Calculated properties

* initially bare monoclinic HfO2(-111), after replacing 1.5 O per nm² by 2 F each, 1.31 nm² cell: r2SCAN+rVV10 vacuum potential energy step change from the unmodified surface, relative to the deep-slab potential 0.11 eV